Computed values

According to HSE06@PBE, ordered Cd0.5Zn0.5Te(11-20) surface (R3m) (4.5 Å film) has a calculated bandgap energy of 2.8 eV.
At the LDA level, Sn3SeTe2(010) surface (C2/m) (19.7 Å film) shows a calculated bandgap energy of 0.0 eV.